DFT-HSE06 run on BaScAgS2Se (Cmcm), (110) surface, 11.5 Å film finished: electron affinity χ = 2.63 eV
HSE06+D3 run on HgNO3I (Pnma, no. 62), sheet, N = 2 layers finished: electron affinity χ = 3.88 eV
DFT (LDA) run on (0 0 1) KICl2 surface (C2/c, no. 15), 13.0 Å thick layer finished: electron affinity χ = 4.21 eV
r2SCAN+D4 run on (1 0 0) La5PSb4 surface (I4/mmm, no. 139), 9.0 Å thick layer finished: electron affinity χ = 3.43 eV
r2SCAN+D3(BJ)-ATM+SOC run on BaCa2P2 (P-3m1), (10-11) surface, 10.8 Å film finished: electron affinity χ = 1.55 eV
r2SCAN+D3(BJ)-ATM run on (11-20) ZnHg2Te3 surface (P3m1, no. 156), 9.0 Å thick layer finished: electron affinity χ = 3.98 eV
DFT-PBEsol run on Cd3Hg2S2Te3 (R3m), (11-20) surface, 8.8 Å film finished: electron affinity χ = 4.27 eV
HSE06+D3 run on SiTe (Cmc21, no. 36), sheet, N = 2 layers finished: electron affinity χ = 3.72 eV
r2SCAN+rVV10 run on SiSb2Te4 (R-3m, no. 166), sheet, N = 2 layers finished: electron affinity χ = 4.17 eV
MS-B86bl run on NbPo2H (R3m), sheet, 1 layer finished: electron affinity χ = 3.20 eV
DFT-HSE06 run on TiZr2S6, neutral vacancy on the zirconium sublattice in a sheet, periodic cell with 27 atoms (remark: doubtful) finished: electron affinity χ = 5.22 eV
DFT-HSE06 run on (0 1 0) LuSeO3Cl surface (Pnma, no. 62), 6.8 Å thick layer finished: electron affinity χ = 2.07 eV